With r2SCAN + T-matrix and Boltzmann transport, we obtain for an Ir atom occupying a Si lattice site in β-Si3N4 (q = +1, defect density 1×10²⁰ cm⁻³, RTA at 300 K, without phonon-carrier scattering) (remark: this method missed its lab check on dopants that give free carriers; the defect's scattering is probably a little low; this method makes the pure crystal's conductivity far too high) a ν at 50% cumulative κL of 5.8 THz and a phonon mean free path at 50% cumulative thermal conductivity of 35 nm.

Calculations on a Ru atom occupying a Ga lattice site in gallium phosphide (GaP) (q = +1, defect density 1×10²⁰ cm⁻³, RTA at 300 K, without phonon-carrier scattering) with r2SCAN + T-matrix and Boltzmann transport (remark: this method missed its lab check on dopants that give free carriers; the defect's scattering is probably a little low) yield a ν at 50% cumulative κL of 1.9 THz and a phonon mean free path at 50% cumulative thermal conductivity of 780 nm.

With PBEsol (partly with r2SCAN force constants) + T-matrix and Boltzmann transport, we obtain for a Na atom occupying a C lattice site in 3C-SiC (F-43m, #216) (q = +2, S = 1/2, Na relaxed off-site, no electron-phonon scattering, defect density 1e20 cm⁻³, RTA at 300 K) (remark: the same calculation in r2SCAN missed its lab check on dopants that give free carriers; the defect's scattering is probably a little low; leaves out scattering by the defect's spin or reorientation; from a small supercell, whose images affect the defect strongly; rough, as an atom is too loosely held to be harmonic) a ν at 50% cumulative κL of 2.2 THz and a phonon mean free path at 50% cumulative thermal conductivity of 1300 nm.

With HSE06 (partly with r2SCAN force constants) + T-matrix and Boltzmann transport, we obtain for a Ba atom occupying a Zn lattice site in zinc oxide (ZnO) (charge state 0, defect concentration 1×10²⁰ cm⁻³, T = 300 K, within the RTA) (remark: the same calculation in r2SCAN missed its lab check; may not be converged in the phonon mesh) a ν at 50% cumulative κL of 2.6 THz and a phonon mean free path at 50% cumulative thermal conductivity of 44 nm.